DFT results

We ran r²SCAN+rVV10 on GaBa₂SiP (space group P2₁/m) and found that its electron mass (along b) is 0.29 m_e, its electron mass (at 10° from [101]) is 0.41 m_e and its electron mass (at 4° from [10−1]) is 1.6 m_e.
When PdBr₃ (space group C2/c) is calculated with r²SCAN+rVV10, the electron mass (along b) is 0.48 m_e, the electron mass (at 5° from [101]) is 0.54 m_e and the electron mass (at 24° from a) is 1.3 m_e.
We ran r²SCAN on Li3LaY2Se6 (space group C2/m) and found that its electron mass (along b) is 0.48 m_e, its electron mass (at 7° from the normal to the bc plane) is 0.50 m_e and its electron mass (at 7° from c) is 0.56 m_e.
We ran r²SCAN on Mg₃PoO₆ (space group R-3) and found that its electron mass (in the ab plane) is 0.47 m_e and its electron mass (along c) is 0.59 m_e.
We ran r²SCAN+rVV10 on RuHF₆ (space group P-1) and found that its electron mass (at 10° from [101]) is 42 m_e.
We ran r²SCAN+rVV10 on C₁₁H₁₂FIN₄O₃ (space group P1) and found that its electron mass (at 15° from b) is 0.88 m_e and its electron mass (at 18° from the normal to the bc plane) is 3.8 m_e.
When AlGaK₂Te₄ (space group I-4) is calculated with r²SCAN+rVV10, the electron mass (in the ab plane) is 2.4 m_e and the electron mass (along c) is 1.0 m_e.
We ran r²SCAN+rVV10 on C₈H₃ClO₃ (space group P-1) and found that its electron mass (at 6° from a) is 11 m_e, its electron mass (at 7° from b) is 18 m_e and its electron mass (at 6° from the normal to the ab plane) is 42 m_e.
When CuLaCaSe₃ (space group Pnma) is calculated with r²SCAN+rVV10, the electron mass (along b) is 0.56 m_e, the electron mass (along a) is 1.5 m_e and the electron mass (along c) is 2.2 m_e.
When PuAcLa₂O₈ (space group P2/m) is calculated with r²SCAN, the electron mass (at 17° from the normal to the ab plane) is 3.1 m_e and the electron mass (at 17° from a) is 7.6 m_e.
When ULa₂Ca₃P₆ (space group C2/m) is calculated with r²SCAN+rVV10, the electron mass (along b) is 7.2 m_e, the electron mass (along c) is 7.5 m_e and the electron mass (normal to the bc plane) is 9.2 m_e.
When Cu₆La₁₂O₂₅ (space group C2) is calculated with r²SCAN, the electron mass (at 3° from c) is 0.51 m_e, the electron mass (along b) is 4.9 m_e and the electron mass (at 3° from the normal to the bc plane) is 5.3 m_e.
When C₈H₈Cu₂N₈ (space group P2₁/c) is calculated with r²SCAN+rVV10, the electron mass (at 4° from the normal to the bc plane) is 1.3 m_e, the electron mass (along b) is 1.8 m_e and the electron mass (at 4° from c) is 5.7 m_e.
We ran r²SCAN on PtCoLiS₄ (space group Imma) and found that its electron mass (along b) is 0.40 m_e, its electron mass (along c) is 0.52 m_e and its electron mass (along a) is 0.53 m_e.
We ran r²SCAN on K2Pd(SO4)2 (space group P-1) and found that its electron mass (at 2° from a) is 2.1 m_e.
When Tl3NdTm2Se6 (space group C2/m) is calculated with r²SCAN+rVV10, the electron mass (at 2° from a) is 0.49 m_e, the electron mass (along b) is 0.67 m_e and the electron mass (at 2° from the normal to the ab plane) is 2.3 m_e.
We ran r²SCAN on In₂ScK₃O₆ (space group C2/m) and found that its electron mass (along a) is 0.34 m_e, its electron mass (along b) is 0.35 m_e and its electron mass (normal to the ab plane) is 0.55 m_e.
We ran r²SCAN+rVV10 on Cs2PdBr3F (space group Amm2) and found that its electron mass (along b) is 0.55 m_e, its electron mass (along c) is 1.0 m_e and its electron mass (along a) is 19 m_e.
We ran r²SCAN on Ru₂NbTaLi₂Ge₂ (space group P-4m2) and found that its electron mass (in the ab plane) is 0.43 m_e and its electron mass (along c) is 0.32 m_e.
When Rb3Tl3MgBr8 (space group R-3m) is calculated with r²SCAN+rVV10, the electron mass (in the ab plane) is 0.47 m_e and the electron mass (along c) is 0.81 m_e.
When V₂O₅ (space group Cmcm) is calculated with r²SCAN+rVV10, the electron mass (along a) is 2.0 m_e, the electron mass (along c) is 3.3 m_e and the electron mass (along b) is 39 m_e.
When KCs₂BO₃ (space group C2) is calculated with r²SCAN, the electron mass (at 2° from the normal to the bc plane) is 0.49 m_e, the electron mass (along b) is 0.53 m_e and the electron mass (at 2° from c) is 0.59 m_e.
We ran r²SCAN+U on Cs3MnF6 (space group I4/mmm) and found that its electron mass (in the ab plane) is 2.4 m_e.
We ran r²SCAN+rVV10 on AgRbSe (space group P6₃/mmc) and found that its electron mass (in the ab plane) is 0.080 m_e and its electron mass (along c) is 0.39 m_e.